Task: estimate the RPBE//rev-vdW-DF2 result for cyclic C(CH2CH3)CH2CH2CHCH adsorbed on the Co(0001) surface (remark: the same calculation in rev-vdW-DF2 missed its lab check).
Answer: formation energy w.r.t. CH4(g) + H2(g) 7.88 eV